First-principles data

We ran r2SCAN on LiYZr$_2$O$_6$ (space group Pmc2$_1$) (element: Li) and found that its binding energy of the loosest Li atom is 4.94 eV, its voltage for the loosest Li atom is 4.94 V, its volume that the loosest Li atom takes up is -5.1 Å³ and its change of the cell's net moment with one Li atom removed is 1 μB.